Calculated properties

We ran MACE-MPA-0 (machine-learned potential) on intermetallic FeCo3Al2 [P4/mmm, #123] and found that its elastic stiffness constant C44 is 137.1 GPa, its Poisson's ratio (Voigt–Reuss–Hill average) is 0.250, its aggregate compressional wave velocity V_P is 7.035 km s⁻¹, its transverse acoustic velocity v_T in polycrystalline form is 4.061 km s⁻¹ and its θ_D from elastic constants is 591.8 K.
When BaPt2Si (barium platinum silicide) [P6_3/mmc, #194] is calculated with MACE-MPA-0 (machine-learned potential), the elastic stiffness constant C44 is 25.06 GPa, the Poisson's ratio (Voigt–Reuss–Hill average) is 0.336, the aggregate compressional wave velocity V_P is 3.413 km s⁻¹, the transverse acoustic velocity v_T in polycrystalline form is 1.697 km s⁻¹ and the θ_D from elastic constants is 199.5 K.
When BaNiS2O8 [R-3] is calculated with SevenNet-0 (machine-learned potential), the elastic stiffness constant C44 is 29.05 GPa, the Poisson's ratio (Voigt–Reuss–Hill average) is 0.266, the aggregate compressional wave velocity V_P is 4.637 km s⁻¹, the transverse acoustic velocity v_T in polycrystalline form is 2.619 km s⁻¹ and the θ_D from elastic constants is 367.7 K.
We ran PET-OMat-S+D3(BJ) (machine-learned potential) on Sn2PtS6 (tin platinum sulfide) [P-3m1, #164] and found that its elastic stiffness constant C44 is 14.09 GPa and its Poisson's ratio (Voigt–Reuss–Hill average) is 0.240.
We ran PET-OMat-S (machine-learned potential) on TaRu2Al2Ge (tantalum ruthenium aluminum germanide) [I4/mmm, #139] and found that its elastic stiffness constant C44 is 81.30 GPa, its Poisson's ratio (Voigt–Reuss–Hill average) is 0.301, its aggregate compressional wave velocity V_P is 5.562 km s⁻¹, its transverse acoustic velocity v_T in polycrystalline form is 2.968 km s⁻¹ and its θ_D from elastic constants is 403.4 K.
When Ga2Al5As2Sb5 [R3m] is calculated with PET-OMat-S (machine-learned potential), the elastic stiffness constant C44 is 26.74 GPa, the Poisson's ratio (Voigt–Reuss–Hill average) is 0.255, the Vickers hardness (empirical model) is 4.561 GPa, the aggregate compressional wave velocity V_P is 4.595 km s⁻¹, the transverse acoustic velocity v_T in polycrystalline form is 2.637 km s⁻¹ and the θ_D from elastic constants is 286.5 K.
When intermetallic Cu2CoAl4 [P4/mmm, #123] is calculated with MACE-MPA-0 (machine-learned potential), the elastic stiffness constant C44 is 69.55 GPa, the Poisson's ratio (Voigt–Reuss–Hill average) is 0.314, the aggregate compressional wave velocity V_P is 6.390 km s⁻¹, the transverse acoustic velocity v_T in polycrystalline form is 3.328 km s⁻¹ and the θ_D from elastic constants is 461.3 K.
When Zr7C3N4 [R-3m, #166] is calculated with PET-MAD-S 1.6 (machine-learned potential), the elastic stiffness constant C44 is 167.1 GPa, the Poisson's ratio (Voigt–Reuss–Hill average) is 0.220, the aggregate compressional wave velocity V_P is 7.748 km s⁻¹, the transverse acoustic velocity v_T in polycrystalline form is 4.644 km s⁻¹ and the θ_D from elastic constants is 657.6 K.
We ran PET-OMAD-S (machine-learned potential) on YRu2Zn3 [P6/mmm] and found that its elastic stiffness constant C44 is 71.30 GPa, its Poisson's ratio (Voigt–Reuss–Hill average) is 0.330, its aggregate compressional wave velocity V_P is 4.957 km s⁻¹, its transverse acoustic velocity v_T in polycrystalline form is 2.497 km s⁻¹ and its θ_D from elastic constants is 330.6 K.
When Ca3GeO5 [I4/mcm, #140] is calculated with SevenNet-0 (machine-learned potential), the elastic stiffness constant C44 is 47.34 GPa, the Poisson's ratio (Voigt–Reuss–Hill average) is 0.287, the aggregate compressional wave velocity V_P is 6.276 km s⁻¹, the transverse acoustic velocity v_T in polycrystalline form is 3.433 km s⁻¹ and the θ_D from elastic constants is 481.2 K.
We ran MACE-MPA-0 (machine-learned potential) on intermetallic Sc5Ag4Sn [P4/mmm, #123] and found that its elastic stiffness constant C44 is 38.63 GPa, its Poisson's ratio (Voigt–Reuss–Hill average) is 0.332, its aggregate compressional wave velocity V_P is 3.949 km s⁻¹, its transverse acoustic velocity v_T in polycrystalline form is 1.983 km s⁻¹ and its θ_D from elastic constants is 240.6 K.
When Ti3Co2NiSi3 (titanium cobalt nickel silicide) [P3m1, #156] is calculated with MACE-MPA-0 (machine-learned potential), the elastic stiffness constant C44 is 48.84 GPa, the Poisson's ratio (Voigt–Reuss–Hill average) is 0.355, the aggregate compressional wave velocity V_P is 6.317 km s⁻¹, the transverse acoustic velocity v_T in polycrystalline form is 2.996 km s⁻¹ and the θ_D from elastic constants is 411.6 K.
We ran PET-OMat-S (machine-learned potential) on AgLiCdSiSe4 [I-4, #82] and found that its elastic stiffness constant C44 is 18.38 GPa, its Poisson's ratio (Voigt–Reuss–Hill average) is 0.317, its aggregate compressional wave velocity V_P is 3.623 km s⁻¹, its transverse acoustic velocity v_T in polycrystalline form is 1.876 km s⁻¹ and its θ_D from elastic constants is 212.6 K.
We ran SevenNet-0 (machine-learned potential) on Mn9Cd3CN2 [P-3m1, #164] and found that its elastic stiffness constant C44 is 51.90 GPa, its Poisson's ratio (Voigt–Reuss–Hill average) is 0.309, its aggregate compressional wave velocity V_P is 4.974 km s⁻¹, its transverse acoustic velocity v_T in polycrystalline form is 2.613 km s⁻¹ and its θ_D from elastic constants is 370.3 K.
When Zr4RhCo3 [P4/mmm] is calculated with MACE-MPA-0 (machine-learned potential), the elastic stiffness constant C44 is 28.89 GPa, the Poisson's ratio (Voigt–Reuss–Hill average) is 0.391, the aggregate compressional wave velocity V_P is 4.656 km s⁻¹, the transverse acoustic velocity v_T in polycrystalline form is 1.972 km s⁻¹ and the θ_D from elastic constants is 259.5 K.
We ran DFT-r2SCAN on intermetallic Ir7Ni [Fm-3m, #225] and found that its elastic stiffness constant C44 is 254.9 GPa, its largest atomic spin magnetic moment is 1.107 μB, its Poisson's ratio (Voigt–Reuss–Hill average) is 0.248, its aggregate compressional wave velocity V_P is 5.535 km s⁻¹, its transverse acoustic velocity v_T in polycrystalline form is 3.203 km s⁻¹ and its θ_D from elastic constants is 439.4 K.
When Ni7Ag2 [P-62m] is calculated with DFT-r2SCAN, the elastic stiffness constant C44 is 20.62 GPa and the largest atomic spin magnetic moment is 0.848 μB.
When Ta3Zr2CN4 [P3m1, #156] is calculated with PET-OMat-S (machine-learned potential), the elastic stiffness constant C44 is 117.5 GPa, the Poisson's ratio (Voigt–Reuss–Hill average) is 0.254, the aggregate compressional wave velocity V_P is 6.437 km s⁻¹, the transverse acoustic velocity v_T in polycrystalline form is 3.695 km s⁻¹ and the θ_D from elastic constants is 539.5 K.
When intermetallic Cr2Rh5Pt [I4/mmm, #139] is calculated with PET-OMat-S (machine-learned potential), the elastic stiffness constant C44 is 177.6 GPa, the Poisson's ratio (Voigt–Reuss–Hill average) is 0.230, the aggregate compressional wave velocity V_P is 5.763 km s⁻¹, the transverse acoustic velocity v_T in polycrystalline form is 3.415 km s⁻¹ and the θ_D from elastic constants is 469.1 K.
We ran rev-vdW-DF2 on MgCuO2 (magnesium copper oxide) [I4mm, #107] and found that its elastic stiffness constant C44 is -6.80 GPa.
When Sc4Sb2PSe [P4/mmm, #123] is calculated with PET-OMat-S (machine-learned potential), the elastic stiffness constant C44 is 28.53 GPa, the Poisson's ratio (Voigt–Reuss–Hill average) is 0.260, the aggregate compressional wave velocity V_P is 5.195 km s⁻¹, the transverse acoustic velocity v_T in polycrystalline form is 2.958 km s⁻¹ and the θ_D from elastic constants is 345.5 K.
When YScS (yttrium scandium sulfide) [P4/nmm, #129] is calculated with PET-MAD-S 1.6 (machine-learned potential), the elastic stiffness constant C44 is 50.29 GPa, the Poisson's ratio (Voigt–Reuss–Hill average) is 0.237, the aggregate compressional wave velocity V_P is 4.652 km s⁻¹, the transverse acoustic velocity v_T in polycrystalline form is 2.732 km s⁻¹ and the θ_D from elastic constants is 328.0 K.
When intermetallic Ta2Ni2Au [P4/mbm, #127] is calculated with SevenNet-l3i5 (machine-learned potential), the elastic stiffness constant C44 is 65.24 GPa, the Poisson's ratio (Voigt–Reuss–Hill average) is 0.371, the aggregate compressional wave velocity V_P is 4.396 km s⁻¹, the transverse acoustic velocity v_T in polycrystalline form is 1.993 km s⁻¹ and the θ_D from elastic constants is 271.3 K.
We ran SevenNet-0 (machine-learned potential) on Ca3Ta2O3S4 [P6_3, #173] and found that its elastic stiffness constant C44 is 21.70 GPa, its Poisson's ratio (Voigt–Reuss–Hill average) is 0.330, its aggregate compressional wave velocity V_P is 4.099 km s⁻¹, its transverse acoustic velocity v_T in polycrystalline form is 2.063 km s⁻¹ and its θ_D from elastic constants is 257.9 K.